Simulation summary

At the rev-vdW-DF2 level, the reaction Cu(iPr-amd)* → Cu* + iPr-amd* on Al-terminated θ-CuAl2(001) precovered with 5.5 C2H5 per nm² (1.83 nm² cell, iPr-amd: N,N'-diisopropylacetamidinate) (remark: the surface itself rearranges; the layer rearranges into a higher form than its reference, and a lower one may exist) shows a Cu-N bond length in the transition state (breaking bond) of 2.92 angstrom, a ν_imag of the transition state (magnitude, slab frozen) of 46 1/cm and a ZPE correction to Ea,fwd of -0.04 eV.